{"compound": "Ge4Si3C", "space_group": "R3m", "system": "-3% biaxial strain in the (11-20) plane", "method": "GFN1-xTB (tight binding)", "N(E) within ~0.2 eV of E_F [states/eV per atom]": 0.116, "strain energy E_s [meV/atom]": 15.95, "average in-plane stress (tensile positive) [GPa]": -4.464}